Computed values

We ran PET-OMat-S (machine-learned potential) on MgCoO2 [R-3m] (remark: without LO-TO splitting) and found that its top optical phonon is 542 cm⁻¹. When SrNbSbS6 [P312] is calculated with RPBE (remark: doubtful: it includes the strain energy of another functional's geometry), the energy of formation is -0.70 eV per atom.